Simulation summary

Al1 Cu2 In1 S1 Se3 (P1), CB electrons / HSE06 + spin-orbit coupling / peak thermoelectric power factor per relaxation time at 300 K 1.6 ×10¹⁰ W/(m K² s) / peak thermoelectric power factor per relaxation time at 600 K 4.2 ×10¹⁰ W/(m K² s) / peak thermoelectric power factor per relaxation time at 900 K 7.6 ×10¹⁰ W/(m K² s)
(NH4)2SrFe(CN)6 (P21/c), holes / r2SCAN + spin-orbit coupling (remark: The holes are so heavy that they may hop rather than move in bands, which the calculation assumes) / S (600 K, doping 1e+18 cm⁻³) 818 uV/K / S (600 K, doping 1e+19 cm⁻³) 619 uV/K / S (600 K, doping 1e+20 cm⁻³) 421 uV/K / S (600 K, doping 1e+21 cm⁻³) 221 uV/K